DFT results

Sr2ZrSnO6 (P4/mbm) / LDA (remark: doubtful: it includes the strain energy of another functional's geometry) / energy per atom referenced to the I4/m atomic arrangement 9.878 meV atom⁻¹
Sr2TiSnO6 (P4/mbm) / PBE0 (remark: doubtful: it includes the strain energy of another functional's geometry) / energy per atom referenced to the I4/m atomic arrangement -0.628 meV atom⁻¹